First-principles data

Formula	Space group	Case	measured	Functional	Remark	Sm spin magnetic moment m_s [μB]
rock-salt SmTe	Fm-3m	4f electrons in the valence	-	r2SCAN+U	-	5.95
alpha-Sm	R-3m	-	ordered moment = 0.1 μB (rhombohedral, for Sm)	vdW-DF2	4f moments left out	0.00